DFT results

Formula; Symmetry; Theory; Remark; Alloy formation enthalpy from the R-3 parent compounds PtNi₆ and PtCu₆ [meV/atom]
triclinic Cu₂Ni₄Pt; P-1, no. 2; N12; doubtful: it includes the strain energy of another functional's geometry; 18.90
triclinic Cu₅NiPt; P1, no. 1; N12; doubtful: it includes the strain energy of another functional's geometry; -1.240